When LaAgBiF [P4/nmm] is calculated with PBEsol, the near-Fermi-level density of states (DOS, window half-width ≈ 0.2 eV) is 0.036 states/eV per atom.
When cubic Ag7Cd [#225] (lattice fixed to that of Ag7In) is calculated with SCAN+rVV10, the near-Fermi-level density of states (DOS, window half-width ≈ 0.2 eV) is 0.276 states/eV per atom.
We ran BEEF-vdW on tetragonal Co3Pt [#139] (uniaxially strained by -4.5% along [001], zero transverse strain) and found that its near-Fermi-level density of states (DOS, window half-width ≈ 0.2 eV) is 1.044 states/eV per atom, its degree of spin polarisation around EF is -68.60 % and its largest atomic spin magnetic moment is 1.720 μ_B.
When tetragonal Pt3Ni [#123] is calculated with vdW-DF-C09, the near-Fermi-level density of states (DOS, window half-width ≈ 0.2 eV) is 1.634 states/eV per atom, the Fermi velocity averaged over the Fermi surface is 3.127 10⁵ m/s, the degree of spin polarisation around EF is -18.43 % and the largest atomic spin magnetic moment is 0.635 μ_B.